Calculated properties

- LiMg14BiO16 in P4/mmm, -2% biaxial strain in the (001) plane: GGA-PBEsol a-axis lattice constant 8.412 Å, lattice parameter c 4.376 Å, mass density 4.356 g/cm³, mean nearest-neighbour distance 2.022 Å, shortest bond length from Li to its first coordination sphere 2.144 Å, longest center-to-vertex distance in the Li coordination polyhedron 2.188 Å
- CaH2O2, atomically thin sheet, -1.5% biaxial strain in its plane: HSE06@PBE EA 0.97 eV